DFT results

lanthanum aluminium oxide (P-1) by DFT-r2SCAN => electron mass (at 9° from a) 0.55 m_e, electron mass (at 4° from the normal to the ab plane) 0.60 m_e, electron mass (at 8° from b) 0.66 m_e
GaCo₂V₂Sb (I-42d) by DFT-r2SCAN => electron mass (in the ab plane) 0.53 m_e, electron mass (along c) 1.4 m_e
Fe₂La₂O₅S₂ (C2/m) by DFT-r2SCAN => electron mass (at 8° from c) 0.47 m_e, electron mass (along b) 1.7 m_e, electron mass (at 8° from the normal to the bc plane) 2.9 m_e
lapieite (NiCuSbS₃) by DFT-r2SCAN => electron mass (along c) 0.71 m_e, electron mass (along a) 0.82 m_e, electron mass (along b) 1.0 m_e
ScAgSrTe₃ (P2₁/m) by r2SCAN+rVV10 => electron mass (along b) 0.36 m_e, electron mass (at 4° from a) 0.37 m_e, electron mass (at 4° from the normal to the ab plane) 3.4 m_e
SnNiTeO₆ (P-31c) by r2SCAN+U => electron mass (in the ab plane) 0.29 m_e, electron mass (along c) 0.34 m_e
Ga₂BaTe₂Se₂ (Cccm) by r2SCAN+rVV10 => electron mass (along c) 0.25 m_e, electron mass (along a) 0.35 m_e, electron mass (along b) 0.49 m_e
NbSr₂RbO₅ (Immm) by DFT-r2SCAN => electron mass (along a) 0.79 m_e, electron mass (along c) 2.2 m_e, electron mass (along b) 5.7 m_e
BaNa₂Si₂O₆ (P2₁) by DFT-r2SCAN => electron mass (at 21° from the normal to the bc plane) 0.46 m_e, electron mass (along b) 0.47 m_e, electron mass (at 5° from [10−1]) 0.48 m_e
VLiCl₄ (P-1) by r2SCAN+U+rVV10 => electron mass (at 3° from b) 7.0 m_e
Zn₃B₇O₁₃F boracite by DFT-r2SCAN => electron mass (in the ab plane) 0.65 m_e, electron mass (along c) 0.77 m_e
In₂RbCsBr₈ (I-4) by r2SCAN+rVV10 => electron mass (in the ab plane) 0.52 m_e, electron mass (along c) 0.61 m_e
FeCu₂SbO₆ (P1) by r2SCAN+U => electron mass (at 7° from [111]) 7.2 m_e, electron mass (at 22° from [01−1]) 22 m_e, electron mass (at 28° from [10−1]) 28 m_e
C₁₆H₂₈CuN₂O₁₀S₄ (P-1) by r2SCAN+rVV10 => electron mass (at 8° from a) 0.85 m_e, electron mass (at 19° from the normal to the ac plane) 2.6 m_e
kamchatkite KCu₃O₉S₂Cl (Pnma) by DFT-r2SCAN => electron mass (along b) 6.8 m_e, electron mass (along c) 6.8 m_e
Cd3GeBr8 (R-3m) by r2SCAN+rVV10 => electron mass (in the ab plane) 0.32 m_e, electron mass (along c) 0.36 m_e
Cu₂VO₇P (Cm) by DFT-r2SCAN => electron mass (at 21° from [101]) 3.1 m_e, electron mass (at 4° from [10−1]) 24 m_e, electron mass (along b) 28 m_e
BaSCNCl (P2₁/m) by DFT-r2SCAN => electron mass (at 10° from a) 0.99 m_e, electron mass (along b) 1.4 m_e, electron mass (at 10° from the normal to the ab plane) 2.9 m_e
Fe₂HgCl₈ (C2/m) by r2SCAN+U+rVV10 => electron mass (at 27° from [10−1]) 23 m_e, electron mass (along b) 36 m_e, electron mass (at 12° from [101]) 40 m_e
InCmS₃ (Pmc2₁) by DFT-r2SCAN => electron mass (along a) 0.42 m_e, electron mass (along c) 1.3 m_e, electron mass (along b) 1.5 m_e
C6H9N3O5 (P-1) by r2SCAN+rVV10 => electron mass (at 22° from [1−1−1]) 3.9 m_e, electron mass (at 8° from [110]) 4.3 m_e, electron mass (at 16° from [01−1]) 8.9 m_e
CuRbCs₄Sb₂ (R-3m) by r2SCAN+rVV10 => electron mass (in the ab plane) 0.25 m_e, electron mass (along c) 0.22 m_e
GaSrTlF₆ (P312) by DFT-r2SCAN => electron mass (in the ab plane) 0.84 m_e, electron mass (along c) 0.73 m_e
RhK₃O₃ (P-1) by DFT-r2SCAN => electron mass (at 6° from [1−1−1]) 1.4 m_e, electron mass (at 13° from [110]) 8.5 m_e, electron mass (at 18° from [1−11]) 15 m_e
Rb2V3O8 (P4bm) by r2SCAN+U => electron mass (in the ab plane) 8.9 m_e, electron mass (along c) 30 m_e
CuCaO₂ (Cmcm) by DFT-r2SCAN => electron mass (along c) 0.93 m_e, electron mass (along b) 11 m_e
V₁₆CrO₄₁ (Pmm2) by r2SCAN+U+rVV10 => electron mass (along b) 2.8 m_e, electron mass (along c) 8.9 m_e
Ag2HfAs2O6 (C2/m) by DFT-r2SCAN => electron mass (at 17° from the normal to the bc plane) 0.40 m_e, electron mass (along b) 0.58 m_e, electron mass (at 17° from c) 0.83 m_e
BiTlRb₂O₄ (I-4) by DFT-r2SCAN => electron mass (in the ab plane) 1.1 m_e, electron mass (along c) 4.4 m_e
SnCdBrCl₃ (Cmcm) by r2SCAN+rVV10 => electron mass (along c) 0.20 m_e, electron mass (along a) 3.1 m_e, electron mass (along b) 4.3 m_e
C9H14Br4 (P-1) by r2SCAN+rVV10 => electron mass (at 4° from a) 2.9 m_e, electron mass (at 20° from the normal to the ab plane) 3.4 m_e, electron mass (at 22° from the normal to the ac plane) 13 m_e
CdHgGeSe₄ (I-4) by r2SCAN+rVV10 => electron mass (in the ab plane) 0.12 m_e, electron mass (along c) 0.15 m_e